Calculated properties

Within r2SCAN+rVV10, perovskite barium zirconium sulfide is found to have a decomposition energy for release of solid S of 2.05 eV per S atom and a mass of sulfur liberated in step 1 relative to initial sample mass of 6.6 %.
Within DFT-r2SCAN, RbCuHfS3 (Cmcm) is found to have a decomposition energy for release of solid S of 1.73 eV per S atom and a mass of sulfur liberated in step 1 relative to initial sample mass of 5.0 %.